Simulation summary

| formula | symmetry | system | method | remark | result |
|---|---|---|---|---|---|
| MgIn9Ga2 | P4/mmm, tetragonal | neutral v(In) defect (site 3 of 4), 24-atom supercell | hybrid DFT (HSE06) | - | electronic density of states near the Fermi level (within about 0.4 eV) 0.412 states/eV per atom |
| In3S | R-3m | - | DFT (r2SCAN) | - | lattice parameter a 3.866 Å; length of lattice vector c 23.46 Å; density ρ 6.176 g cm⁻³; average nearest-neighbor distance ⟨dNN⟩ 2.897 Å; average distance from S to its 6 nearest neighbors 2.821 Å |
| (100)-oriented IrPtNi2Al4 surface | I4mm, tetragonal | 10.1 Å thick film | DFT (PBEsol) | - | workfunction 4.91 eV |
| TiGaF6 | R-3, rhombohedral | neutral v(Ga) defect, 32-atom supercell | DFT (PBEsol) | - | electronic density of states near the Fermi level (within about 0.4 eV) 0.348 states/eV per atom; spin polarisation in the vicinity of the Fermi level 45.69 %; total spin magnetic moment of the cell 0.999 Bohr magnetons; maximum spin magnetic moment on a single atom 0.585 Bohr magnetons |
| ZrSeTe | - | As(Se) defect in a sheet, 1 in every 12 substituted | hybrid DFT (HSE06) | - | computed widest DOS gap near the Fermi level EF 0.294 eV; computed HOMO-LUMO gap 0.000 eV |
| TaPt2Se3Te3 | Cm, monoclinic | - | hybrid DFT (HSE06) | - | electronic density of states near the Fermi level (within about 0.2 eV) 0.362 states/eV per atom |
| MnPdP | P4/nmm, tetragonal | neutral v(Mn) defect, 24-atom host supercell, chemical potentials taken from the elemental phases | TM | doubtful: it includes the strain energy of another functional's geometry | formation enthalpy 1.87 eV |
| NbMo3SSe7 | P3m1, trigonal | - | GFN1-xTB (tight binding) | - | electronic density of states near the Fermi level (within about 0.4 eV) 0.302 states/eV per atom |
| Sc2IrCu | P4/mmm, tetragonal | neutral v(Ir) defect, 32-atom supercell | optB88-vdW | - | electronic density of states near the Fermi level (within about 0.4 eV) 0.690 states/eV per atom |
| In2Te5 | P1, triclinic | Mn(In) defect (site 2 of 2), 1 in every 8 substituted | DFT (LDA) | doubtful: it includes the strain energy of another functional's geometry | substitution energy 1.24 eV |
| ordered FeGa0.25Al0.75 | Pmmm, orthorhombic | Co(Fe) defect (next to 8 Al), 1 in every 16 substituted | DFT (PBEsol) | - | lattice parameter a 2.853 Å; b lattice parameter 4.018 Å; length of lattice vector c 8.041 Å; average nearest-neighbor distance at the 8-coordinate dopant site 2.451 Å; atomic volume change ΔΩ/Ω0 -0.150 % |
| Mg2ZrRh | P4mm | - | DFT (PBEsol) | - | mean atomic volume 19.1 A^3/atom |
| LuZn2 | Imma | (110) surface, 5.5 Å film | hybrid DFT (HSE06) | - | workfunction 3.47 eV |
| ordered Ba0.5Sr0.5Zr0.5Ti0.5O3 | F-43m, cubic | - | DFT (PBEsol) | - | mean electronic dielectric constant ε∞ 5.519; static refractive index n(0) averaged over directions 2.349; optical birefringence (extraordinary minus ordinary) 0.000 |
| Ca3Ir2B | C2/c | neutral B vacancy, 24-atom cell, from the pure elements | hybrid DFT (HSE06) | doubtful: it includes the strain energy of another functional's geometry | formation enthalpy 1.44 eV |
| (010)-oriented Zr2CoGa surface | P21/m, monoclinic | 3.7 Å thick film | r²SCAN+rVV10 | - | computed band gap Eg 0.00 eV |
| (110)-oriented ZrCoNiZn surface | F-43m, cubic | 6.3 Å thick film | DFT (r2SCAN) | - | electronic density of states near the Fermi level (within about 0.2 eV) 0.748 states/eV per atom |
| infinite-layer CaCuO2 | - | N(O) defect, 1 in every 16 substituted | DFT (LDA) | - | electronic density of states near the Fermi level (within about 0.4 eV) 0.324 states/eV per atom |
| Zr10AlSn5 | C2/m, monoclinic | near configuration | r²SCAN+SOC | - | electronic density of states near the Fermi level (within about 0.4 eV) 0.569 states/eV per atom |
| PtPdSe4 | C2/m, monoclinic | - | rev-vdW-DF2 | - | mean atomic volume 22.4 A^3/atom |
| (110)-oriented Au2AgAl surface | P4/mmm, tetragonal | 4.4 Å thick film | AM05 | doubtful: it includes the strain energy of another functional's geometry | surface energy per unit area 1.24 J m-2 |
| ordered CoSbTe0.5S0.5 | P21, monoclinic | - | DFT (PBEsol) | - | ΔHf -0.31 eV per atom |
| ordered Cs0.5K0.5MgSb | P4mm, tetragonal | - | DFT (r2SCAN) | - | computed widest DOS gap near the Fermi level EF 1.456 eV; computed HOMO-LUMO gap 1.456 eV |
| ordered Cd0.75Zn0.25S0.75Se0.25 | Cm, monoclinic | Cu(Zn) defect, 1 in every 4 substituted | hybrid DFT (HSE06) | doubtful | total spin magnetic moment of the cell 0.000 Bohr magnetons; maximum spin magnetic moment on a single atom 0.000 Bohr magnetons |
| BaIrAs2 | Cmcm | (001) surface, 6.8 Å film | PET-OMAD-S (machine-learned potential) | - | surface energy per unit area 0.70 J m-2 |
| (001)-oriented MoIr2 surface | Cmcm, orthorhombic | 10.9 Å thick film | DFT (r2SCAN) | - | electronic density of states near the Fermi level (within about 0.2 eV) 0.856 states/eV per atom |
| wolframite-type MgWO4 | P2/c, monoclinic | Sb(W) defect, 1 in every 4 substituted | TPSS | - | total spin magnetic moment of the cell 1 Bohr magnetons; maximum spin magnetic moment on a single atom 0.266 Bohr magnetons |
| BaRuZnP | - | (100) film, about 8 Å thick (on the ordered crystal's own axes), with Fe for the outermost Ru | DFT (r2SCAN) | - | magnetic moment per atom 0.24 μ_B/atom |
| LiP | P21/c, monoclinic | Na(Li) defect (9-fold site), 1 in every 32 substituted | PET-OMat-S+D3(BJ) (machine-learned potential) | - | substitution energy 0.68 eV |
| delafossite AgGaO2 | R-3m, rhombohedral | Br(O) defect, 1 in every 14 substituted | PBEsol+D3(BJ) | doubtful: it includes the strain energy of another functional's geometry | substitution energy 3.79 eV |
| Rb2MgMnF6 | P4/mmm | - | rSCAN | not the ground state | magnetic moment per atom 0.50 μ_B/atom |
| (001)-oriented Ni3Si4 surface | C2/m, monoclinic | 13.5 Å thick film | DFT (LDA) | - | workfunction 4.71 eV |